DFT results

- hexagonal La2O3 (P-3m1), Sr on La's site next to a vacancy of O, charge 0, spin 1/2, on the O site with 6 La at a mean 2.73 Å, about Cs symmetry, nucleus: La with 6 O at 2.30 to 2.71 Å, 4.12 Å from the atom with the most spin, mean of 2 alike: DD-PBE0 on HSE06 geometries (remark: the isotropic part lacks core polarization) A_iso(¹³⁹La) 123 MHz, anisotropic ¹³⁹La hyperfine coupling constant b (A∥ = a + 2b) 20.9 MHz